Simulation summary

+2 charge state of a peroxide created by self-trapping of holes in a-In-Ga-O (In-to-Ga ratio of 3 to 1), on atoms at most a few Å from an O site at the VB maximum, starting bond distances to Ga/In/In = 1.81/2.08/2.09 Å / DFT (r2SCAN) (remark: a learned potential made the glass; not checked against measurements, and a related check on crystals missed; a single hole may be bound too weakly; one site in one model; the holes would rather be in the valence band) / effective electron–electron correlation energy U: -0.14 eV